DFT results

NpKF4 (Cmmm) was studied in r²SCAN+U, where its electrons per atom (filled shells, K 3p) equals 6.0, its band centre from the valence band top (filled shells, K 3p) equals -13.46 eV, its electrons per atom (filled shells, Np 6d) equals 0.9, its band centre from the valence band top (filled shells, Np 6d) equals -6.34 eV, its electrons per atom (filled shells, Np 5f) equals 4.2 and its band centre from the valence band top (filled shells, Np 5f) equals -0.16 eV.
Within r²SCAN+rVV10, AlCu2Ba2 (R-3m) is found to have an energy of formation of -0.16 eV/atom.